DFT results

| Compound | Case | Functional | Shortest Cl-Ru contact [Å] | Shortest Cl-Al contact [Å] | Cl solute Bader net charge [e] | Increase in normal expansion over the pure, solute-free grain boundary [Å] |
|---|---|---|---|---|---|---|
| RuAl (CsCl-type) Σ7(321)[-111] STGB with Cl substituted for Ru | areal solute density 1.0 atoms/nm² | r²SCAN | 2.39 | 2.51 | -0.87 | 0.11 |